crystal	symmetry	system	method	remark	most stable charge state at the dislocation core with the Fermi level at mid-gap [e]	thermodynamically stable defect charge state in bulk, midgap Fermi level [e]	charge transition level ε(+1/0) at the dislocation core, relative to the bulk VBM [eV]	charge transition level ε(0/-1) at the dislocation core, relative to the bulk VBM [eV]
SiC	P63mc	Si-site P at the Si-core Frank partial dislocation of vacancy character, 4H polytype, b = 1/4[0001], ξ along ⟨11-20⟩, faulted (0001) plane, lowest-energy core among those searched, 12.3 Å line length per defect	HSE06 on r²SCAN geometries	not checked against measurements	1	1	1.78	2.00